DFT results

r²SCAN run on Sr2Cu5Al5 (space group Amm2) finished: Cu 3d orbital occupancy per atom = 9.8, Cu 3d-band center vs. E_F (occupied states) = -3.36 eV, Al 3p orbital occupancy per atom = 2.8, Al 3p-band center vs. E_F (occupied states) = -3.14 eV
r²SCAN run on SrRhIrSn2 (space group P4/nmm) finished: Rh 4d orbital occupancy per atom = 8.6, Rh 4d-band center vs. E_F (occupied states) = -2.35 eV, Ir 5d orbital occupancy per atom = 8.3, Ir 5d-band center vs. E_F (occupied states) = -2.57 eV, Sn 5s orbital occupancy per atom = 1.4, Sn 5s-band center vs. E_F (occupied states) = -7.92 eV
r²SCAN run on ordered Ba0.75Ca0.25 (space group P4/mmm) finished: Ba 5p orbital occupancy per atom = 6.0, Ba 5p-band center vs. E_F (occupied states) = -14.63 eV
r²SCAN run on KFeNpN3 (space group P-1) finished: K 3p orbital occupancy per atom = 6.0, K 3p-band center vs. VBM (occupied states) = -14.60 eV, Fe 3d orbital occupancy per atom = 6.3, Fe 3d-band center vs. VBM (occupied states) = -3.23 eV, Np 6d orbital occupancy per atom = 1.8, Np 6d-band center vs. VBM (occupied states) = -3.58 eV
r²SCAN run on Zr6FeSb2 (space group P-62m) finished: Zr 4d orbital occupancy per atom = 3.2, Zr 4d-band center vs. E_F (occupied states) = -1.70 eV, Fe 3d orbital occupancy per atom = 6.7, Fe 3d-band center vs. E_F (occupied states) = -2.41 eV, Sb 5s orbital occupancy per atom = 1.5, Sb 5s-band center vs. E_F (occupied states) = -10.23 eV
r²SCAN run on Na2Ba2UO2S4 (space group P-1) finished: O 2p orbital occupancy per atom = 4.6, O 2p-band center vs. VBM (occupied states) = -3.72 eV, S 3p orbital occupancy per atom = 5.0, S 3p-band center vs. VBM (occupied states) = -1.05 eV
r²SCAN run on Ti3Ni7P4 (space group C2/m) finished: Ti 3d orbital occupancy per atom = 3.0, Ti 3d-band center vs. E_F (occupied states) = -2.56 eV, Ni 3d orbital occupancy per atom = 8.8, Ni 3d-band center vs. E_F (occupied states) = -2.62 eV, P 3p orbital occupancy per atom = 3.9, P 3p-band center vs. E_F (occupied states) = -5.54 eV
r²SCAN run on NaAuGa3 (space group I4mm) finished: Au 5d orbital occupancy per atom = 9.6, Au 5d-band center vs. E_F (occupied states) = -5.06 eV, Ga 4s orbital occupancy per atom = 1.2, Ga 4s-band center vs. E_F (occupied states) = -6.25 eV, Ga 4p orbital occupancy per atom = 2.2, Ga 4p-band center vs. E_F (occupied states) = -3.45 eV
r²SCAN run on IrCuGe4 (space group I4/mcm) finished: Ge 4p orbital occupancy per atom = 2.6, Ge 4p-band center vs. E_F (occupied states) = -4.55 eV
r²SCAN run on V7Ru (space group Im-3m) finished: V 3d orbital occupancy per atom = 4.0, V 3d-band center vs. E_F (occupied states) = -1.44 eV, Ru 4d orbital occupancy per atom = 7.3, Ru 4d-band center vs. E_F (occupied states) = -3.16 eV
r²SCAN run on TlCaZrF7 (space group Cmcm) finished: Tl 6s orbital occupancy per atom = 1.9, Tl 6s-band center vs. VBM (occupied states) = -1.24 eV, Tl 6p orbital occupancy per atom = 0.3, Tl 6p-band center vs. VBM (occupied states) = -2.47 eV, Zr 4d orbital occupancy per atom = 1.5, Zr 4d-band center vs. VBM (occupied states) = -3.43 eV
r2SCAN+rVV10 run on Ba3PdAs2 (space group Pnma) finished: As 4p orbital occupancy per atom = 4.7, As 4p-band center vs. VBM (occupied states) = -1.74 eV